{"compound": "InGaAlN3", "space_group": "Imm2", "method": "DFT-PBEsol", "electron effective mass [m_e]": 0.15}
{"compound": "2H-carborundum", "system": "biaxially strained by +2.4% in the (10-10) plane, cell otherwise fixed", "lab value": "unstrained SiC (phase not stated): electron mass 0.6 m_e (mean value)", "method": "AM05", "electron effective mass [m_e]": 0.36}
{"compound": "Cu2ScGaO4", "space_group": "P-3m1, #164", "method": "DFT (LDA)", "electron effective mass [m_e]": 0.47}
{"compound": "Ga2AlP3", "space_group": "Cm, #8", "method": "AM05", "remark": "doubtful", "electron effective mass [m_e]": 0.29}
{"compound": "CsTlAs2F12", "space_group": "P-1, #2", "system": "biaxially strained by -3.6% in the (001) plane, cell otherwise fixed", "method": "DFT-PBEsol", "electron effective mass [m_e]": 1.11}
{"compound": "calcite-type indium(III) borate", "method": "DFT-PBEsol", "electron effective mass [m_e]": 0.44}
{"compound": "ScPb2TaO6", "space_group": "Pmm2, #25", "method": "DFT-PBEsol", "electron effective mass [m_e]": 0.32}
{"compound": "TiSi2O6", "space_group": "C2", "system": "-1.5% biaxial strain in the (001) plane", "method": "DFT-PBE", "remark": "doubtful", "electron effective mass [m_e]": 5.83}
{"compound": "BiAl3O6", "space_group": "R3", "method": "DFT (LDA)", "electron effective mass [m_e]": 0.58}
{"compound": "KYHf2O6", "space_group": "Fm-3m, #225", "system": "at the lattice parameters of KLaHf2O6", "method": "DFT-PBE", "electron effective mass [m_e]": 0.55}
{"compound": "ordered Sc0.75In0.25N", "space_group": "Cmmm, #65", "system": "ε = +2% along [001], all other strain components zero", "method": "DFT-PBE", "electron effective mass [m_e]": 0.32}
{"compound": "Na2SO", "space_group": "P31m, #157", "method": "DFT-PBE", "electron effective mass [m_e]": 0.49}
{"compound": "KNaBi2Hf4O12", "space_group": "Pmm2", "system": "-1% biaxial strain in the (100) plane", "method": "DFT-PBEsol", "electron effective mass [m_e]": 0.51}
{"compound": "SrCuSb", "space_group": "F-43m, #216", "method": "DFT-r2SCAN", "remark": "doubtful: the gap is so narrow that the bands may be inverted", "electron effective mass [m_e]": 0.35}
{"compound": "Cu2ZnHfSe4", "space_group": "I-4, #82", "method": "DFT-PBEsol", "electron effective mass [m_e]": 0.52}
{"compound": "Sr2WO5", "space_group": "C2/m, #12", "method": "DFT-PBE", "electron effective mass [m_e]": 0.78}